Within r2SCAN + harmonic transition-state theory, an O vacancy near the interface of amorphous Al2O3 on amorphous InGa3Zn2O8 (6.7 Å into the amorphous InGa3Zn2O8 from interface 2, total charge +2, reaction: H in the O vacancy + H on a nearby anion → the vacancy + H2) (remark: one path at one site in one model; the reactants have a lower arrangement; only H's modes are counted; no tunnelling; not checked against measurements) is found to have a kinetic isotope effect on the forward rate, hydrogen over deuterium (at 125 °C) of 3.7 and a kinetic isotope effect on the forward rate, hydrogen over deuterium (at 400 °C) of 2.3.

Within r2SCAN + harmonic transition-state theory, O-vacancy defect near the interface of an amorphous Al2O3 film on amorphous In3GaZn2O8 (1.7 Å into the amorphous In3GaZn2O8 from interface 2, total charge +1, reaction: H in the O vacancy → the vacancy + H on a nearby anion) (remark: one path at one site in one model; only H's modes are counted; no tunnelling; not checked against measurements) is found to have a kinetic isotope effect on the forward rate, hydrogen over deuterium (at 125 °C) of 1.8, a kinetic isotope effect on the forward rate, hydrogen over deuterium (at 400 °C) of 1.6, a kinetic isotope effect on the reverse rate, hydrogen over deuterium (at 125 °C) of 5.0 and a kinetic isotope effect on the reverse rate, hydrogen over deuterium (at 400 °C) of 2.7.

a Si dangling bond with mixed back-bonding (two C, one N) near nitrided-SiO2-covered 4H-SiC(11-20) (0.6 Å into the 4H-SiC from interface 1, total charge 0, reaction: Si• + H2O → Si-OH + H) was studied in r2SCAN + harmonic transition-state theory (remark: one path at one site in one model; an end point may not be fully relaxed; more than one step, with one saddle converged; only H's modes are counted; no tunnelling; not checked against measurements), where its kinetic isotope effect on the forward rate, hydrogen over deuterium (at 125 °C) equals 5.5 and its kinetic isotope effect on the forward rate, hydrogen over deuterium (at 400 °C) equals 2.8.

near-interfacial oxygen vacancy in the Al2O3/GaN(0001) system (4.8 Å into the amorphous Al2O3 from interface 1, the Ga face, (0001), of GaN against Al2O3, total charge 0, reaction: the O vacancy + H2 → 2 H on its cations) was studied in r2SCAN + harmonic transition-state theory (remark: one path at one site in one model; only H's modes are counted; no tunnelling; not checked against measurements), where its kinetic isotope effect on the forward rate, hydrogen over deuterium (at 125 °C) equals 2.3, its kinetic isotope effect on the forward rate, hydrogen over deuterium (at 400 °C) equals 2.1, its kinetic isotope effect on the reverse rate, hydrogen over deuterium (at 125 °C) equals 1.9 and its kinetic isotope effect on the reverse rate, hydrogen over deuterium (at 400 °C) equals 1.6.